{"formula": "InLiCs2Cl6", "sg": "P-3m1", "case": "uniaxially strained by -0.75% along [1-100]", "xc": "PET-OMat-S (machine-learned potential)", "strain energy [meV atom⁻¹]": 0.109, "tension-positive uniaxial stress [GPa]": -0.154}
{"formula": "Ba4SeTe3", "sg": "Pmmm", "case": "-2.4% isotropic strain within the (001) plane", "xc": "r²SCAN", "strain energy [meV atom⁻¹]": 9.981, "mean in-plane normal stress in the tension-positive convention [GPa]": -1.627}
{"formula": "indium monosulfide", "sg": "Pnnm", "case": "-0.5% isotropic strain within the (100) plane", "xc": "PET-OMat-S (machine-learned potential)", "strain energy [meV atom⁻¹]": 0.174, "mean in-plane normal stress in the tension-positive convention [GPa]": -0.215}
{"formula": "LiLa2NbO6", "sg": "P21/c", "case": "+1% biaxial strain in the (001) plane", "xc": "r²SCAN", "strain energy [meV atom⁻¹]": 1.273, "mean in-plane normal stress in the tension-positive convention [GPa]": 1.554}
{"formula": "cubic diamond (carbon)", "case": "uniaxially strained by +1.2% along [111]", "xc": "r2SCAN+D4", "strain energy [meV atom⁻¹]": 3.049, "tension-positive uniaxial stress [GPa]": 14.32}
{"formula": "In4PAsSb2", "sg": "Pmm2", "case": "+0.5% isotropic strain within the (001) plane", "xc": "optPBE-vdW", "strain energy [meV atom⁻¹]": 0.300, "mean in-plane normal stress in the tension-positive convention [GPa]": 0.294}
{"formula": "SrPb2Bi", "sg": "P4/mmm", "case": "-0.8% biaxial strain in the (110) plane", "xc": "PET-OMat-S (machine-learned potential)", "strain energy [meV atom⁻¹]": 0.688, "mean in-plane normal stress in the tension-positive convention [GPa]": -0.428}
{"formula": "ReBa2H7", "sg": "Cm", "case": "-0.8% isotropic strain within the (001) plane", "xc": "vdW-DF3-opt2", "strain energy [meV atom⁻¹]": 0.472, "mean in-plane normal stress in the tension-positive convention [GPa]": -0.606}
{"formula": "hexagonal magnesium diboride", "case": "uniaxially strained by -3% along [11-20]", "xc": "GGA-PBEsol", "remark": "doubtful", "strain energy [meV atom⁻¹]": 10.83}
{"formula": "AcCsSeTe", "sg": "R3m", "case": "uniaxially strained by -1.6% along [0001]", "xc": "GGA-PBEsol", "strain energy [meV atom⁻¹]": 1.116, "tension-positive uniaxial stress [GPa]": -0.543}
{"formula": "delafossite CuYO2", "sg": "R-3m", "case": "[11-20], [1-100] shear strain component = +1.5%", "xc": "r²SCAN", "strain energy [meV atom⁻¹]": 0.689, "shear stress component [GPa]": 0.920}
{"formula": "Zr2AgAl", "sg": "P4/mmm", "case": "+1.5% uniaxial strain along [110], other dimensions held", "xc": "PET-OMAD-S (machine-learned potential)", "strain energy [meV atom⁻¹]": 2.111, "tension-positive uniaxial stress [GPa]": 2.465}
{"formula": "H2HgNCl", "sg": "Pmma", "case": "-1% uniaxial strain along [010]", "xc": "rVV10", "strain energy [meV atom⁻¹]": 0.095, "tension-positive uniaxial stress [GPa]": -0.195}
{"formula": "strontium hexafluorogermanate", "sg": "Fm-3m", "case": "-2.4% isotropic strain within the (111) plane", "xc": "r²SCAN", "strain energy [meV atom⁻¹]": 2.315, "mean in-plane normal stress in the tension-positive convention [GPa]": -0.827}
{"formula": "MgSe", "sg": "R3m", "case": "+2% uniaxial strain along [1-100]", "xc": "revTPSS", "strain energy [meV atom⁻¹]": 1.448, "tension-positive uniaxial stress [GPa]": 0.891}
{"formula": "Cu2InGaTe4", "sg": "I-4", "case": "+2.25% biaxial strain in the (110) plane, other dimensions held", "xc": "r²SCAN", "strain energy [meV atom⁻¹]": 10.52, "mean in-plane normal stress in the tension-positive convention [GPa]": 2.469}
{"formula": "Al4ZnAs4S", "sg": "R3m", "case": "+2.4% (0001) biaxial strain, out-of-plane dimension fixed", "xc": "AM05", "strain energy [meV atom⁻¹]": 12.85, "mean in-plane normal stress in the tension-positive convention [GPa]": 3.708}
{"formula": "hexagonal boron nitride", "case": "[0001], [1-100] shear strain component = +3%", "xc": "GFN1-xTB (tight binding)", "strain energy [meV atom⁻¹]": 0.008, "shear stress component [GPa]": 0.010}
{"formula": "ilmenite-type ZnSiO3", "sg": "R-3", "case": "-2.25% uniaxial strain along [1-100], other dimensions held", "xc": "rigid-ion Morse (force field)", "strain energy [meV atom⁻¹]": 5.902, "tension-positive uniaxial stress [GPa]": -9.620}
{"formula": "antiperovskite SnCa3O", "sg": "Pm-3m", "case": "+0.75% isotropic strain within the (111) plane", "xc": "r²SCAN", "strain energy [meV atom⁻¹]": 1.167, "mean in-plane normal stress in the tension-positive convention [GPa]": 1.096}
{"formula": "La3LuO6", "sg": "P3m1", "case": "+3.6% uniaxial strain along [0001]", "xc": "DFT-LDA", "strain energy [meV atom⁻¹]": 5.829, "tension-positive uniaxial stress [GPa]": 3.768}
{"formula": "zinc-blende gallium nitride", "sg": "F-43m", "case": "uniaxially strained by -1.5% along [111]", "xc": "PET-OMat-S (machine-learned potential)", "strain energy [meV atom⁻¹]": 3.005, "tension-positive uniaxial stress [GPa]": -5.309}
{"formula": "TaTlBa2O6", "sg": "Fm-3m", "case": "uniaxially strained by +1.6% along [001]", "xc": "GGA-PBEsol", "strain energy [meV atom⁻¹]": 2.003, "tension-positive uniaxial stress [GPa]": 2.661}
{"formula": "CuIrHf", "sg": "Cmcm", "case": "+1.6% (010) biaxial strain, out-of-plane dimension fixed", "xc": "PET-OMat-S (machine-learned potential)", "strain energy [meV atom⁻¹]": 10.49, "mean in-plane normal stress in the tension-positive convention [GPa]": 6.214}
{"formula": "AgTaO3", "sg": "C2/m", "case": "+1.6% biaxial strain in the (010) plane, other dimensions held", "xc": "GGA-PBEsol", "strain energy [meV atom⁻¹]": 4.857, "mean in-plane normal stress in the tension-positive convention [GPa]": 3.282}
{"formula": "AuCs2As", "sg": "Cmcm", "case": "+0.75% isotropic strain within the (001) plane", "xc": "r²SCAN", "strain energy [meV atom⁻¹]": 0.462, "mean in-plane normal stress in the tension-positive convention [GPa]": 0.263}
{"formula": "Cd3Se2Te", "sg": "P3m1", "case": "-1.5% isotropic strain within the (0001) plane", "xc": "GGA-PBEsol", "strain energy [meV atom⁻¹]": 3.346, "mean in-plane normal stress in the tension-positive convention [GPa]": -1.186}
{"formula": "TaZrScO6", "sg": "P4_2nm", "case": "-2.4% isotropic strain within the (001) plane", "xc": "r2SCAN+rVV10", "strain energy [meV atom⁻¹]": 16.66, "mean in-plane normal stress in the tension-positive convention [GPa]": -9.407}
{"formula": "Li3H3I2ClBr3", "sg": "Cm", "case": "+1% (001) biaxial strain, out-of-plane dimension fixed", "xc": "GGA-PBEsol", "strain energy [meV atom⁻¹]": 0.409, "mean in-plane normal stress in the tension-positive convention [GPa]": 0.260}
{"formula": "rhombohedral barium titanate", "case": "uniaxially strained by +0.5% along [11-20]", "xc": "rigid-ion Morse (force field)", "remark": "doubtful", "strain energy [meV atom⁻¹]": 0.226, "tension-positive uniaxial stress [GPa]": 1.170}
{"formula": "Ga2BN2P", "sg": "Imm2", "case": "uniaxially strained by -1% along [001]", "xc": "N12", "strain energy [meV atom⁻¹]": 0.896, "tension-positive uniaxial stress [GPa]": -2.422}
{"formula": "cadmium cyanamide", "sg": "R-3m", "case": "-0.5% isotropic strain within the (0001) plane", "xc": "rev-vdW-DF2", "strain energy [meV atom⁻¹]": 0.264, "mean in-plane normal stress in the tension-positive convention [GPa]": -0.630}